C2 BaTi2O5(10-1) on P4mm BaTiO3(110) / r2SCAN+rVV10 with HSE06 band edges / valence band offset of the film with respect to the substrate 0.123 eV / conduction band offset of the film with respect to the substrate 0.409 eV
film of In(101) on baddeleyite-structured ZrO2(−111) / r2SCAN+rVV10 with HSE06 band edges / E_c − E_F at the interface 1.08 eV
film of cubic SrTiO3(110) on cubic LaAlO3(110) / r2SCAN+rVV10 with HSE06 band edges / valence band offset of the film with respect to the substrate 0.0297 eV / conduction band offset of the film with respect to the substrate -1.50 eV; vs experimental value: the interface of SrTiO3 with LaAlO3: valence band offset 0.35 eV (SrTiO3's edge is the higher, LaAlO3 film grown by molecular beam epitaxy on SrTiO3, core-level photoemission)
orthorhombic LaYO3(110)/rhombohedral Ba3Nb2O8(0001) junction / r2SCAN+rVV10 / ideal work of separation (W_sep) 1.34 J m-2 / minimum distance across the interface d_min 2.49 angstrom / interfacial dipole 1.68 eV
body-centered tetragonal In(001)/orthorhombic CaSc2O4(001) junction, lattice match 2 / r2SCAN+rVV10 / minimum distance across the interface d_min 2.20 angstrom / interfacial dipole 0.886 eV
film of cubic Si(111) on rhombohedral YOF(01-12), lattice match 2 / r2SCAN+rVV10 with HSE06 band edges / valence band offset of the film with respect to the substrate 3.48 eV / conduction band offset of the film with respect to the substrate -2.07 eV
film of rhombohedral KPrS2(10-14) on cubic SrS(100) / r2SCAN+rVV10 with HSE06 band edges (remark: 4f levels left out) / valence band offset of the film with respect to the substrate 0.0408 eV / conduction band offset of the film with respect to the substrate -0.300 eV
Ti3ZnB4 (P-6m2) / r2SCAN meta-GGA / volume per atom 10.7 Å3/atom
GaN/a-Al0.7Si0.3ON0.43 interface / r2SCAN with hybrid band edges (remark: a learned potential made the glass; this method failed a lab check: barrier for electrons) / conduction band offset of the insulator with respect to the semiconductor 2.78 eV
P212121 BaSiO3(001) on R-3c LaAlO3(0001) / r2SCAN+rVV10 / ideal work of separation (W_sep) 1.05 J m-2 / minimum distance across the interface d_min 2.42 angstrom / interfacial dipole -0.696 eV
Si0.625Ge0.375/Si0.78125Ge0.125Sn0.09375 heterojunction on a (110) Si0.5Ge0.5 substrate / HSE06 with spin–orbit coupling / conduction band offset of the second layer with respect to the first layer -0.126 eV / valence band offset of the first layer with respect to the second layer -0.0726 eV / computed energy gap of the first layer 1.00 eV / computed energy gap of the second layer 0.805 eV
film of antifluorite Rh2P(110) on cubic RbCaF3(110) / r2SCAN+rVV10 with HSE06 band edges (remark: this method failed a lab check: a barrier's change between two metals on one substrate) / E_c − E_F at the interface 3.26 eV / E_F − E_v at the interface 5.46 eV
In0.75Al0.125Ga0.125As0.5625P0.4375/In0.875Ga0.125As0.6875P0.3125 heterojunction on a (001) InP substrate / HSE06 with spin–orbit coupling / conduction band offset of the second layer with respect to the first layer -0.229 eV / valence band offset of the first layer with respect to the second layer -0.177 eV / computed energy gap of the first layer 1.07 eV / computed energy gap of the second layer 0.668 eV
film of hexagonal Tc(0001) on orthorhombic K2PtS2(001), lattice match 2 / r2SCAN+rVV10 with HSE06 band edges (remark: this method failed a lab check: a barrier's change between two metals on one substrate) / E_c − E_F at the interface 1.86 eV / E_F − E_v at the interface 0.542 eV
NiAl(110) on HfO2(101) (tetragonal zirconia structure) / r2SCAN+rVV10 (remark: this method failed a lab check: a work of adhesion's change between two substrates) / separation work 1.01 J m-2 / work of adhesion (capped at twice the metal surface energy) 1.01 J m-2 / wetting angle θ 120 °
1L-CdCl2/1L-WSi2N4 / r2SCAN+rVV10 with HSE06 band edges (remark: this method failed a lab check: barrier for holes) / valence band offset of the bottom layer with respect to the top layer 3.29 eV